Computed values

formula & symmetry & system & method & remark & result \\
\hline
2H-AlN & - & defect pair of a Zn dopant on an Al site and a Ge dopant on an Al site, charge -1, spin 1/2, about C1 symmetry, nucleus: N with 3 Al at 1.86 to 1.88 Å and 1 Ge at 1.99 Å, 1.99 Å from the atom with the most spin & HSE06 & this charge is never the stable one & principal ¹⁴N hyperfine value (smallest in size) 68.4 MHz; principal ¹⁴N hyperfine value (middle in size) 68.6 MHz; principal ¹⁴N hyperfine value (largest in size) 87.4 MHz; core-polarization part of the isotropic ¹⁴N hyperfine coupling -5.12 MHz \\
amorphous mixed oxide of indium, gallium and zinc in the atomic proportions 3:2:1 & - & In atom (bonded to 4 O; to 5 O without the defect; 2.23 Å from the defect) at an O vacancy (charge 0; the missing O was bonded to 1 In, 1 Ga and 1 Zn; nearest metals Zn at 1.6 Å, Ga at 1.6 Å, In at 2.2 Å, Ga at 3.2 Å and Ga at 3.7 Å) & r2SCAN & such values missed their lab check, which had only other elements; a learned potential made the glass & quadrupole coupling C_Q of ¹¹⁵In -194 MHz; field-gradient asymmetry η 0.54 \\
nitrogen on the oxygen site near the interface of a-HfO$_{2}$ on a-InGa$_{3}$Zn$_{2}$O$_{8}$ & - & distance to interface 1 = 1.5 Å, in a-InGa$_{3}$Zn$_{2}$O$_{8}$, nearest neighbors 2 × Ga, 1 × Hf & TASK & one site in one model; a metastable level in HSE06; the glass itself may hold the carrier; includes a wider rearrangement of the stack; not converged with the cell's size; an unsure charge correction; the same calculation in HSE06 missed its lab check & transition level above valence band of amorphous InGa3Zn2O8 (+2/+1) 0.94 eV \\
β-Ga$_{2}$O$_{3}$ & C2/m, no. 12 & defect pair of a Sn dopant on a Ga site and a C dopant on an O site, charge -1, O position with CN 4 and d(O–Ga) = 1.87–2.07 Å, plus Ga position with CN 6 and d(Ga–O) = 1.94–2.07 Å & r2SCAN & such values missed their lab check & initial-state O 1s binding-energy shift from the perfect crystal (one atom 3.1 Å from the defect's centre, the 2nd highest in value of 4 sorts there) -0.51 eV; initial-state O 1s binding-energy shift from the perfect crystal (one atom 3.1 Å from the defect's centre, the highest in value of 4 sorts there) 0.01 eV; initial-state O 1s binding-energy shift from the perfect crystal (mean over 2 atoms 3.8 Å from the defect's centre) -0.55 eV; initial-state O 1s binding-energy shift from the perfect crystal (one atom 3.9 Å from the defect's centre) -0.55 eV \\
C & Fd-3m & Si on C's site next to interstitial H, net spin 1 μB at charge 0 and 0 μB at charge -1, in a metastable form at charge -1 & r2SCAN & the pair isn't bound at some charges; such energies were too low in their lab check & vertical emission energy if radiative (electron capture at charge 0) 0.97 eV; vertical photoionization energy (electron release from charge -1) 1.24 eV; vertical emission energy if radiative (hole capture at charge -1) 3.12 eV; vertical photoionization energy (hole release from charge 0) 3.39 eV \\
amorphous ternary oxide containing indium and zinc in a mole ratio of 1 to 5 & - & Zn atom (neighbours O at 1.90, 1.99, 2.03 and 2.06 Å; nearest metal Zn at 2.68 Å; 2.35 Å from the defect) at interstitial H (charge +1; as a hydroxyl; nearest metals Zn at 2.3 Å, Zn at 2.4 Å, In at 2.5 Å, In at 2.7 Å and Zn at 2.9 Å) & LAK ΔSCF on r2SCAN geometries & not checked against measurements; a learned potential made the glass; without the cell's charged background, about 0.2 eV higher per unit of positive charge & core-level Zn 2p binding-energy shift (relative to its element's mean in the defect-free film) 0.31 eV \\
OH adsorbed on Ir(211) precovered with 12.8 F per nm² & - & 1.09 nm² cell & rev-vdW-DF2 & this method missed its lab check on clean surfaces; the layer rearranges into a higher form than its reference, and a lower one may exist & formation energy (against H2O(g) and H2(g)) -0.02 eV; change in adsorption energy from the clean surface (positive if weaker) 0.66 eV \\
amorphous In-Ga-Zn oxide (In:Ga:Zn = 2:1:2) & - & Zn atom (bonded to 4 O; 3.88 Å from the defect) at an O vacancy holding one H (charge -1; as H on metal; the missing O was bonded to 3 In and 1 Ga; nearest metals Ga at 1.8 Å, In at 2.2 Å, In at 2.4 Å, In at 2.5 Å and Ga at 3.4 Å) & LAK on r2SCAN geometries & such values missed their lab check; a learned potential made the glass; it may ionize in a larger cell; metals trap two of the electrons, and in HSE06 such forms are almost never as stable as charge +1 & quadrupole coupling C_Q of ⁶⁷Zn 24.4 MHz \\
oxygen-deficient ferroelectric o-phase ZrO$_{2}$ (Pca2_1), uncompensated, O-site vacancy fraction 1.56% & - & (111) film, biaxial strain of +2%, Zr$_{32}$O$_{63}$ cell, homogeneous reversal via Pbcm in which oxygen passes through the cation planes & r2SCAN+rVV10 & - & volume per cation site (at the transition state) 33.93 Å³; calculated band gap (at the transition state) 2.0 eV \\
BaF$_{2}$ & Fm$\bar{3}$m, no. 225 & CaF2-type, under pure shear stress on (111) along [11$\bar{2}$] & r2SCAN & on a k-mesh that may miss the band edges; past the first instability in r2SCAN & calculated band gap (at 28% shear strain) 6.35 eV; calculated band gap (at 31.5% shear strain) 6.13 eV; calculated band gap (at 35% shear strain) 5.90 eV \\
ZrSiO4 & I41/amd & B on Si's site & r2SCAN & - & unpaired electrons (charge +1) 0.0; unpaired electrons (charge 0) 1; unpaired electrons (charge -1) 0.0 \\
H diffusing outward at the Mo(111) surface & - & H coverage 15.5 atoms/nm² (8 per cell), most weakly bound atom moving from its most stable subsurface site (depth ≤ 2.15 Å) to its most stable surface site, the rest staying adsorbed & BEEF-vdW on rescaled rev-vdW-DF2 geometries & not checked against measurements; a lower route may have been missed & overall barrier (without zero-point energy) 0.12 eV \\
a single Os adatom on bare MgO(100) & - & - & PBEsol & the same calculation in r2SCAN+rVV10 missed its lab check on barriers; assumes that the spin changes freely along the path; functionals disagree on its spin & hopping diffusion barrier in the easiest direction 0.645 eV \\
amorphous SiO$_{2}$ surface with 4.1 OH groups per nm² & - & band of the bend of OH bonded to Si (mixed with the motion of the slab's own bonds; the 3rd highest in wavenumber of 3 such; one mode per cell) at the reacting site before the step O-H* + Hf(NEtMe)4 → O-Hf(NEtMe)3* + HNEtMe, 1.5 nm² supercell & PBEsol & such values missed their lab check in r2SCAN+rVV10; one small patch, and a learned potential made the glass; less sure, as it couples to atoms that were held & harmonic wavenumber 814 cm-1 \\
Ge & Fd-3m & cleavage through a sheet of Si on Ge sites in the (100) plane, 1.55 Si per nm² or 1 per 4 primitive cells of the plane, neutral cell, cut between atomic planes 1.42 Å apart & r2SCAN+rVV10 on r2SCAN geometries & not checked against measurements; the clean faces are a reconstruction, which may need heat to form & change in the relaxed work of separation per Si atom (its segregation energy from the crystal to the new surface, negative if it embrittles) 0.25 eV; relative change in the relaxed work of separation (from the pure crystal's) 2.5 %; relaxed work of separation (both faces together) 2.47 J/m² \\
tetragonal rutile SnO$_{2}$ & - & C dopant on an O site, total magnetic moment 0 μB for q = +6 and 1 μB for q = +5 & HSE06 & it has rearranged away from the named sites; the same atoms are lower as another defect; one charge is never the lowest (negative U); an unsure charge correction; such energies were too low in their lab check & vertical photoionization energy (electron release from charge +5) 2.36 eV; vertical emission energy if radiative (hole capture at charge +5) 0.50 eV \\
cubic GaSb & - & migration of the Cl interstitial, path: the lowest for long-range travel, charge -1 & r2SCAN & a rival form or path lies close; not checked against measurements & migration barrier at a hydrostatic volume change of -1.5% 0.976 eV; migration barrier at a hydrostatic volume change of +1.5% 0.977 eV; migration barrier at -2% biaxial strain in the (001) plane in the most favourable orientation 0.923 eV; migration barrier at +2% biaxial strain in the (001) plane in the most favourable orientation 0.920 eV; migration barrier at -1% strain under uniaxial stress along [110] in the most favourable orientation 0.926 eV; migration barrier at +1% strain under uniaxial stress along [110] in the most favourable orientation 0.912 eV \\
a bilayer of HfSSe (S-Hf-Se from the bottom) on ZrS2 in AbC AcB stacking & - & sites lettered from the bottom, anions in capitals, strained to a common lattice & rev-vdW-DF2 & not checked against measurements & electrostatic potential step (vacuum above minus below) 47.9 mV; interlayer shear mode of rigid layers 14.8 cm-1; interlayer breathing mode of rigid layers 34.8 cm-1 \\
Si-N bond breaking by HF(aq) plus H$_{3}$O⁺(aq) in SiCN modeled as a Si(OH)$_{3}$-N(CH$_{3}$)SiH$_{3}$ cluster & - & 3 additional explicit water molecules, 1 M preassociated etchant, associative pathway & ωB97M-V/SMD//B3LYP-D4 & this method missed its lab check; the change with temperature is unreliable; ωB97M-V's Si-N barriers are far below those from measured etch rates & Gibbs energy barrier at 80 °C (largest rise from the reactants or any minimum reached first) 22.3 kJ/mol; log10 of the Eyring rate per bond in s⁻¹ (80 °C, 1 mol/L of preassociated etchant) 9.6 \\
amorphous mixed oxide of indium, gallium and zinc in the atomic proportions 2:3:1 & - & O atom (bonded to 2 Ga and 1 Zn; 2.45 Å from the defect) at an O vacancy holding one H (charge -1; as H on metal; the missing O was bonded to 1 In, 2 Ga and 1 Zn; nearest metals In at 1.6 Å, Ga at 2.0 Å, Ga at 2.1 Å, Zn at 2.7 Å and Ga at 3.5 Å) & LAK on r2SCAN geometries & such values missed their lab check; a learned potential made the glass; it may ionize in a larger cell; metals trap two of the electrons, and in HSE06 such forms are almost never as stable as charge +1 & quadrupole coupling C_Q of ¹⁷O 4.35 MHz \\
a (111) superlattice of rock-salt MgO and CaO & - & 2 and 2 cation planes in turn, stress-free, space group R-3m & r2SCAN+rVV10 & not checked against measurements & mean bond length of Mg 2.176 Å; shortest bond of Mg 2.174 Å; effective coordination number of Mg 6; largest displacement of Mg from its ideal site 0.12 Å; mean bond length of Ca 2.323 Å; shortest bond of Ca 2.323 Å \\
hydroxylated (0001) surface of wurtzite ZnO with 5.6 bridging OH groups per nm² & - & C atom (in C5H13InNO; bonded to 2 H, C and In) of the adsorbed product of the step O-InMe(dmp)* + H2O → O-In(OH)(dmp)* + CH4 (earlier: InMe2(dmp) binds at O-H and loses Me as CH4; dmp = 3-dimethylaminopropyl), 0.92 nm⁻² coverage & PBEsol ΔSCF on r2SCAN+rVV10 geometries & not checked against measurements; the slab has an unscreened polarization field; the product may have lower forms & core-level C 1s binding-energy shift (relative to C bonded to 2 H, C and In in gaseous InMe2(dmp)) -1.41 eV \\
Cl/Al(111) at a coverage of 1.2 atoms/nm² & - & recoil ejection of AlCl from the surface, kick along the outward normal to the group fragment of 1 Al and 1 Cl as a whole, which has 6 Al-Al bonds to the surface and whose Al lies 2.18 Å below the highest atom, 0.83 nm² cell at 0 K & r2SCAN molecular dynamics & this method missed its lab check on differences between elements' cohesive energies; the threshold for a recoil of one of its atoms alone could be quite different & threshold recoil energy 2.79 eV; ratio of the threshold recoil energy to the frozen-atom removal energy 1.15 \\
ordered Ga$_{0.75}$Al$_{0.25}$P & P$\bar{4}$3m, no. 215 & Ti dopant on an Al site, chemically ordered alloy & HSE06 & - & distance from the Ti atom to its nearest neighbour, P (charge -1) 2.45 Å; displacement of the Ti atom from the lattice site (charge -1) 0.01 Å \\
reaction OH* → H* + O* on Si-terminated IrSi(011) (axes b < a < c) precovered with 15.3 Si per nm² & - & 1.57 nm² surface supercell & RPBE//rev-vdW-DF2 & the barrier may be too high, as the path starts above the reactants' lowest state; the surface itself rearranges; the layer is metastable & activation barrier from the adsorbed reactant 1.20 eV; energy of the transition state less that on the clean surface, both relative to the gas -0.46 eV \\
otherwise H-covered InN(0001) & - & reaction AlCl3(g) + NH2* → NH(AlCl2)* + HCl(g) (exchange with a surface group; the two bonds swap partners) at a surface In atom, H on three top atoms in four, a neighbouring In bears H, 1.30 nm² cell & r2SCAN+rVV10 & not checked against measurements; other bonds change too; the surface rearranged as it relaxed & reaction energy (from the separated reactants to the separated products) -0.24 eV; reaction energy (from the separated reactants to the adsorbed products, before desorption) -0.48 eV; desorption energy of the gaseous product 0.24 eV \\
CH$_{3}$CHCH adsorbed on the Si/Ti-terminated Ti$_{5}$Si$_{3}$(0001) surface & - & - & RPBE//rev-vdW-DF2 & the same calculation in rev-vdW-DF2 missed its lab check; the program warned about an electronic state; some starts fell apart, so it may be short-lived & formation energy (against CH4(g) and H2(g)) 2.47 eV \\
As vacancy near the interface of Al$_{0.25}$Ga$_{0.75}$As strained in-plane to the GaAs(001) lattice & - & 5.0 angstroms inside the Al$_{0.25}$Ga$_{0.75}$As from interface 1, at a site with 1 Al and 3 Ga bonds & r2SCAN & one site in one model; includes a wider rearrangement of the stack; not converged with the cell's size; the same calculation in HSE06 missed its lab check & effective correlation energy U (charge -1) 0.44 eV \\
m-ZrO$_{2}$ & - & Mn dopant on a Zr site, charge +1, spin 2, about C1 symmetry, nucleus: Zr with 7 O at 2.04 to 2.28 Å, 3.14 Å from the atom with the most spin & DD-PBE0 on HSE06 geometries & hardly checked against measurements for such a metal; the isotropic part is numerically unsure by about 3 MHz; the isotropic part lacks core polarization & isotropic ⁹¹Zr hyperfine coupling a -3.72 MHz \\
a layer of atomic O on the Si/Ti-terminated TiSi(210) surface & - & axes b < c < a, 5.1 O atoms/nm² & r2SCAN+rVV10 on rescaled rev-vdW-DF2 geometries & the same calculation in rev-vdW-DF2 missed its lab check on pure metals & mean adsorption energy per O atom (O taken from gaseous H2O minus H2, negative if exothermic) -1.58 eV \\
gas-phase dissociation SnMe3(NiPr2)⁺ → SnMe2(NiPr2)⁺ + CH3 & - & - & ωB97M-V//ωB97X-D3(BJ) & not checked against measurements & dissociation energy at 0 K 1.90 eV \\
the reaction Rh(CH2CHCH2)(CO)2* → Rh(CH2CCH2)(CO)2* + H* on Si-terminated MnP-type RhSi(011) (axes b < a < c) precovered with 3.8 CH2CHCH2 per nm² & - & 1.58 nm² cell & r2SCAN+rVV10//rev-vdW-DF2 & the same calculation in rev-vdW-DF2 missed its lab check on clean surfaces' barriers; the layer has a lower arrangement that the search missed; the surface itself rearranges; the barrier may be too low, as DFT didn't follow the whole path; any barrier to entering the layer is left out & energy of the transition state relative to the gas-phase reactant -0.50 eV \\